{"formula": "YPd5Al4", "sg": "P4/mmm", "case": "-0.75% uniaxial strain along [100]", "xc": "r2SCAN+SOC", "remark": "doubtful: the k-mesh, or the interpolation on it, may be too coarse", "strain energy per atom [meV atom⁻¹]": 0.332, "σ_uniaxial (tensile > 0) [GPa]": -0.949}
{"formula": "AgCuHgGeS4", "sg": "I-4", "case": "-1% uniaxial strain along [100]", "xc": "PET-MAD-S 1.6 (machine-learned potential)", "strain energy per atom [meV atom⁻¹]": 0.163, "σ_uniaxial (tensile > 0) [GPa]": -0.283}
{"formula": "CsZnP", "sg": "P-6m2", "case": "-2.4% uniaxial strain along [1-100]", "xc": "PET-OMAD-S (machine-learned potential)", "strain energy per atom [meV atom⁻¹]": 4.422, "σ_uniaxial (tensile > 0) [GPa]": -2.174}
{"formula": "Sc2Ti2Ni7Pd5", "sg": "I-42m", "case": "+3% biaxial strain in the (001) plane", "xc": "MACE-MPA-0 (machine-learned potential)", "strain energy per atom [meV atom⁻¹]": 16.66, "direction-averaged in-plane stress σ_ip (positive for tension) [GPa]": 6.091}
{"formula": "ZnNbVO6", "sg": "Cm", "case": "+2% uniaxial strain along [100]", "xc": "PET-OMat-S (machine-learned potential)", "strain energy per atom [meV atom⁻¹]": 1.627, "σ_uniaxial (tensile > 0) [GPa]": 2.099}
{"formula": "Li2BaCd2Ge2", "sg": "R-3m", "case": "-1% uniaxial strain along [1-100]", "xc": "CHGNet 0.3.0 (machine-learned potential)", "strain energy per atom [meV atom⁻¹]": 0.142, "σ_uniaxial (tensile > 0) [GPa]": -0.145}
{"formula": "wurtzite-stannite Cu2ZnGeSe4", "case": "-0.8% biaxial strain in the (100) plane", "xc": "DFT (r2SCAN)", "strain energy per atom [meV atom⁻¹]": 1.183, "direction-averaged in-plane stress σ_ip (positive for tension) [GPa]": -0.970}
{"formula": "PbMg2Se2Te", "sg": "Immm", "case": "+2.25% uniaxial strain along [001], other dimensions held", "xc": "MACE-MPA-0 (machine-learned potential)", "strain energy per atom [meV atom⁻¹]": 3.534, "σ_uniaxial (tensile > 0) [GPa]": 1.870}
{"formula": "TlVF8", "sg": "Amm2", "case": "+2% uniaxial strain along [001]", "xc": "DFT-PBEsol", "strain energy per atom [meV atom⁻¹]": 0.281, "σ_uniaxial (tensile > 0) [GPa]": 0.548}
{"formula": "Sn3Ge2Si7", "sg": "Cm", "case": "+1.2% uniaxial strain along [001]", "xc": "GFN1-xTB (tight binding)", "strain energy per atom [meV atom⁻¹]": 0.793, "σ_uniaxial (tensile > 0) [GPa]": 0.645}
{"formula": "Sn3Si2", "sg": "R3m", "case": "+0.8% uniaxial strain along [11-20]", "xc": "PET-OMAD-S (machine-learned potential)", "strain energy per atom [meV atom⁻¹]": 0.330, "σ_uniaxial (tensile > 0) [GPa]": 0.490}
{"formula": "Li2CdSiS2Se2", "sg": "Cc", "case": "-0.75% biaxial strain in the (001) plane", "xc": "CHGNet 0.3.0 (machine-learned potential)", "strain energy per atom [meV atom⁻¹]": 0.233, "direction-averaged in-plane stress σ_ip (positive for tension) [GPa]": -0.203}
{"formula": "Mg4SnSiO8", "sg": "P3m1", "case": "-1% uniaxial strain along [1-100]", "xc": "rigid-ion Morse (force field)", "remark": "doubtful: this method may have relaxed the cell to another structure than the given one", "strain energy per atom [meV atom⁻¹]": -38.60, "σ_uniaxial (tensile > 0) [GPa]": 3.741}
{"formula": "Ti6C3N2", "sg": "C2/m", "case": "-3% biaxial strain in the (010) plane, other dimensions held", "xc": "SevenNet-l3i5 (machine-learned potential)", "strain energy per atom [meV atom⁻¹]": 34.69, "direction-averaged in-plane stress σ_ip (positive for tension) [GPa]": -18.08}
{"formula": "Co2Ag3Cu3", "sg": "Amm2", "case": "+1.5% shear strain between [010] and [001]", "xc": "EAM (force field)", "strain energy per atom [meV atom⁻¹]": 0.613, "shear stress τ [GPa]": 0.938}
{"formula": "Rh2RuAl4", "sg": "R3m", "case": "+2% biaxial strain in the (0001) plane", "xc": "r2SCAN+rVV10", "strain energy per atom [meV atom⁻¹]": 11.34, "direction-averaged in-plane stress σ_ip (positive for tension) [GPa]": 6.001}
{"formula": "Bi2YInO6", "sg": "Pc", "case": "+1.2% biaxial strain in the (001) plane", "xc": "PET-OMat-S (machine-learned potential)", "strain energy per atom [meV atom⁻¹]": 2.374, "direction-averaged in-plane stress σ_ip (positive for tension) [GPa]": 2.090}
{"formula": "InAl4As4Sb", "sg": "R3m", "case": "-0.5% biaxial strain in the (0001) plane", "xc": "GFN1-xTB (tight binding)", "strain energy per atom [meV atom⁻¹]": 0.439, "direction-averaged in-plane stress σ_ip (positive for tension) [GPa]": -0.571}
{"formula": "ScSb3Se4Te2", "case": "sheet, +1% uniaxial strain in its plane, at right angles to a shortest lattice vector", "xc": "MACE-MPA-0+D3(BJ) (machine-learned potential)", "strain energy per atom [meV atom⁻¹]": 0.483, "2D uniaxial stress σ (positive in tension) [N/m]": 0.542}
{"formula": "TaNbMo2", "sg": "Pmmm", "case": "-3% biaxial strain in the (010) plane, other dimensions held", "xc": "MACE-MPA-0 (machine-learned potential)", "strain energy per atom [meV atom⁻¹]": 59.07, "direction-averaged in-plane stress σ_ip (positive for tension) [GPa]": -21.02}
{"formula": "Co6SiSb", "sg": "P4/mmm", "case": "-1.5% uniaxial strain along [001]", "xc": "DFT-PBEsol", "strain energy per atom [meV atom⁻¹]": 1.552, "σ_uniaxial (tensile > 0) [GPa]": -2.478}
{"formula": "Ta2VFe3", "sg": "R-3m", "case": "+4.5% biaxial strain in the (0001) plane, other dimensions held", "xc": "DFT (LDA)", "remark": "doubtful", "strain energy per atom [meV atom⁻¹]": 89.29, "direction-averaged in-plane stress σ_ip (positive for tension) [GPa]": 22.84}
{"formula": "ZnSiO3", "sg": "Ibam", "case": "+1% uniaxial strain along [001]", "xc": "MS1", "strain energy per atom [meV atom⁻¹]": 0.922, "σ_uniaxial (tensile > 0) [GPa]": 1.900}
{"formula": "Ge2STe", "sg": "R3m", "case": "+0.75% biaxial strain in the (0001) plane", "xc": "DFT-PBEsol", "strain energy per atom [meV atom⁻¹]": 0.788, "direction-averaged in-plane stress σ_ip (positive for tension) [GPa]": 0.840}
{"formula": "Ta5Rh", "sg": "Cmmm", "case": "+3% uniaxial strain along [100]", "xc": "DFT-PBEsol", "strain energy per atom [meV atom⁻¹]": 7.286, "σ_uniaxial (tensile > 0) [GPa]": 5.103}
{"formula": "Ag5Al4", "sg": "P-1", "case": "+1.5% uniaxial strain along [001], other dimensions held", "xc": "EAM (force field)", "strain energy per atom [meV atom⁻¹]": 1.644, "σ_uniaxial (tensile > 0) [GPa]": 1.996}
{"formula": "VSCl", "sg": "C2/m", "case": "-2.4% uniaxial strain along [010], other dimensions held", "xc": "r2SCAN+D3(BJ)", "strain energy per atom [meV atom⁻¹]": 6.178, "σ_uniaxial (tensile > 0) [GPa]": -4.060}
{"formula": "Mn4Co8SnPb3", "sg": "Pm-3m", "case": "+1.6% uniaxial strain along [001]", "xc": "MACE-MPA-0 (machine-learned potential)", "strain energy per atom [meV atom⁻¹]": 1.059, "σ_uniaxial (tensile > 0) [GPa]": 1.463}
{"formula": "K6AsBi", "sg": "P-6m2", "case": "+0.5% biaxial strain in the (10-10) plane", "xc": "DFT-PBEsol", "strain energy per atom [meV atom⁻¹]": 0.135, "direction-averaged in-plane stress σ_ip (positive for tension) [GPa]": 0.117}
{"formula": "Ru3Pt2Ag", "sg": "Cm", "case": "-1% biaxial strain in the (001) plane", "xc": "PET-OMAD-S (machine-learned potential)", "strain energy per atom [meV atom⁻¹]": 4.358, "direction-averaged in-plane stress σ_ip (positive for tension) [GPa]": -5.000}
{"formula": "CaPdPO6", "sg": "P312", "case": "-3.6% biaxial strain in the (0001) plane", "xc": "r2SCAN+rVV10", "strain energy per atom [meV atom⁻¹]": 36.02, "direction-averaged in-plane stress σ_ip (positive for tension) [GPa]": -14.21}
{"formula": "Ga2SiSe", "sg": "I-42d", "case": "+3% shear strain between [100] and [001]", "xc": "MACE-MPA-0+D3(BJ) (machine-learned potential)", "strain energy per atom [meV atom⁻¹]": 1.804, "shear stress τ [GPa]": 0.847}